Calculated properties

DFT-r2SCAN run on Rb2CaO2 (space group I-42d) finished: formation energy = -1.82 eV per atom
DFT-r2SCAN run on TcNb15C16 (space group Im-3m, No. 229) finished: formation energy = -0.56 eV per atom
r2SCAN+rVV10 run on SrSeO3 (space group Pnma) finished: formation energy = -2.11 eV per atom; vs experiment: SrSeO3 (phase not stated): formation enthalpy = -2.172 eV/atom (298 K)
DFT-r2SCAN run on CdCu2SiO4 (space group I-42m, No. 121) finished: formation energy = -1.50 eV per atom